At the LAK on r2SCAN geometries level, a Ga atom (neighbours O at 1.81, 1.83 and 1.85 Å; H at 1.64 Å; nearest metal Zn at 2.74 Å; 1.64 Å from the defect) at an O vacancy holding one H (charge -1; as H on metal; the missing O was bonded to 2 Ga and 1 Zn; nearest metals Ga at 1.8 Å, Ga at 1.9 Å, Zn at 2.4 Å, Zn at 3.1 Å and Zn at 3.3 Å) in InGaZnO<sub>4</sub> in a low-density amorphous state at 5.24 g/cm³ (remark: such values missed their lab check; a learned potential made the glass; metals trap two of the electrons, and in HSE06 such forms are almost never as stable as charge +1) shows a quadrupole coupling C_Q of ⁷¹Ga of -9.0 MHz and a field-gradient asymmetry η of 0.30.